DFT results

Task: estimate the DFT (r2SCAN) result for a chemically disordered alloy of Nb$_{0.5}$V$_{1.5}$GaC (P6$_{3}$/mmc).
Answer: mean nearest neighbour distances (V–C) 2.03 Å and mean nearest neighbour distances (Nb–C) 2.15 Å

Q: What does hybrid DFT (HSE06) give for the Ge$_\text{Si}$-Sn$_\text{Si}$ associate in α-quartz silica (remark: the host may rearrange around Ge_Si–Sn_Si(-2); a lower state of Ge_Si–Sn_Si(-2) may be missing)?
A: The binding energy (positive if they attract) (Fermi level at the conduction band's bottom) is 0.86 eV.

Q: What does r²SCAN with HSE06 band edges give for Cu$_\text{Mg}$ in tetragonal Cu$_{2}$MgTiS$_{4}$ (I$\bar{4}$2m) (remark: further charges may be stable)?
A: The unpaired electrons (charge 0) is 1 and the unpaired electrons (charge -1) is 0.00.

Task: estimate the r²SCAN with HSE06 band edges result for P$_\text{N}$ in sinoite (disilicon dinitride oxide) (remark: further charges may be stable).
Answer: zero phonon line (hole capture at charge -2) 5.42 eV, relaxation energy (hole capture at charge -2) 2.75 eV, emission peak if radiative (hole capture at charge -2) 2.67 eV and emission width at 300 K (hole capture at charge -2) 0.94 eV

Task: estimate the r²SCAN+rVV10 result for the monoclinic C$_{8}$H$_{10}$K$_{4}$O$_{13}$ (20$\bar{1}$) surface (C2) (terminated by K over KO, from the bulk band edges).
Answer: ionization energy 5.53 eV

Q: What does DFT (r2SCAN) give for cubic Ca$_{2}$Ni$_{21}$B$_{6}$ (Fm$\bar{3}$m)?
A: The magnetic moment is 0.00 μB per atom.

Q: What does hybrid DFT (HSE06) give for the monoclinic magnesium thiogallate (010) surface (C2/c) (terminated by MgGa$_{2}$S$_{4}$ over 2 S, from the bulk band edges)?
A: The ionization energy is 6.59 eV.

Q: What does DFT (r2SCAN) give for the orthorhombic TbIrSi (001) surface (Pnma) (terminated by Tb over Si)?
A: The work function is 2.62 eV.